Pb2Bi2Se5 (space group P-3m1) by LDA (VWN) → theoretical band gap 0.29 eV
PtSe2, two-dimensional crystal, uniaxial strain of -2.4% in the sheet plane, transverse to the shortest primitive vector by GLLB-SC (remark: doubtful) → mean electron mass 0.30 electron masses
Ti3V3C2N4 (space group C2/m), under biaxial strain of +2.4% in the (001) plane by GGA-PBE → longest distance from Ti to its first shell of neighbours 2.190 Å, strain normal to the (001) plane -1.183 %
CsKHCl (space group P4mm), +2.4% uniaxial strain along [001], other dimensions held by optB88-vdW → hole mass (harmonic mean over directions) 1.347 m_e, energy relative to the unstrained cell 1.589 meV/atom, uniaxial stress, positive in tension 0.621 GPa